[r2SCAN+U] MgVO₃ (Cmcm): constant-volume specific heat (Cv, 298 K) = 0.722 J g⁻¹ K⁻¹
[r²SCAN] marcasite iron ditelluride: constant-volume specific heat (Cv, 298 K) = 0.225 J g⁻¹ K⁻¹
[r2SCAN+U] alpha-nickel diphosphate: constant-volume specific heat (Cv, 298 K) = 0.611 J g⁻¹ K⁻¹
[r²SCAN] Ba₂Mg₂B₂TeO₁₀ (Cmce): constant-volume specific heat (Cv, 298 K) = 0.467 J g⁻¹ K⁻¹
[r²SCAN] Cs₂Ba₂(CO₃)₃ (I2₁3): constant-volume specific heat (Cv, 298 K) = 0.382 J g⁻¹ K⁻¹
[r²SCAN] strontium hexafluoroarsenate (I4̄2d): constant-volume specific heat (Cv, 298 K) = 0.625 J g⁻¹ K⁻¹
[r2SCAN+rVV10] ordered Cd₀.₅Zn₀.₅Se (Pmn2₁): constant-volume specific heat (Cv, 298 K) = 0.284 J g⁻¹ K⁻¹
[r2SCAN+rVV10] Ba₂CdBr₆ (P2₁/c): constant-volume specific heat (Cv, 298 K) = 0.254 J g⁻¹ K⁻¹
[r²SCAN] Cu₂Al₂TeSe₃ (C2): constant-volume specific heat (Cv, 298 K) = 0.338 J g⁻¹ K⁻¹
[r2SCAN+U] Cs₃Fe₂F₉ (P6₃/mmc): constant-volume specific heat (Cv, 298 K) = 0.451 J g⁻¹ K⁻¹
[r2SCAN+rVV10] SrLaAgS₃ (P2₁/m): constant-volume specific heat (Cv, 298 K) = 0.328 J g⁻¹ K⁻¹
[r²SCAN] bismuth cuprate (I4cm): constant-volume specific heat (Cv, 298 K) = 0.261 J g⁻¹ K⁻¹
[r2SCAN+U] SrFeP₂O₇ (P2₁/c): constant-volume specific heat (Cv, 298 K) = 0.577 J g⁻¹ K⁻¹
[r2SCAN+rVV10] BiAlBr₆ (P1̄): constant-volume specific heat (Cv, 298 K) = 0.265 J g⁻¹ K⁻¹
[r²SCAN] zinc dinitrate (Pa3̄): constant-volume specific heat (Cv, 298 K) = 0.731 J g⁻¹ K⁻¹
[r2SCAN+U] ScGaCr₂O₆ (R3): constant-volume specific heat (Cv, 298 K) = 0.578 J g⁻¹ K⁻¹
[r2SCAN+U] MgCoF₆ (R3̄): constant-volume specific heat (Cv, 298 K) = 0.792 J g⁻¹ K⁻¹
[r²SCAN] β-Li2TiO3 (C2/c): constant-volume specific heat (Cv, 298 K) = 1.01 J g⁻¹ K⁻¹
[r²SCAN] TbCOB (Cm): constant-volume specific heat (Cv, 298 K) = 0.603 J g⁻¹ K⁻¹
[r²SCAN] GaSiO₃ (P3̄1m): constant-volume specific heat (Cv, 298 K) = 0.545 J g⁻¹ K⁻¹
[r²SCAN] thomsenolite (NaCaAlF₆·H₂O): constant-volume specific heat (Cv, 298 K) = 0.985 J g⁻¹ K⁻¹
[r2SCAN+U] Sr(VO)₂(PO₄)₂ (Fdd2): constant-volume specific heat (Cv, 298 K) = 0.605 J g⁻¹ K⁻¹
[r²SCAN] MgZn2As2 (P-3m1): constant-volume specific heat (Cv, 298 K) = 0.390 J g⁻¹ K⁻¹
[r2SCAN+rVV10] Sr5CaS6 (C2/m): constant-volume specific heat (Cv, 298 K) = 0.420 J g⁻¹ K⁻¹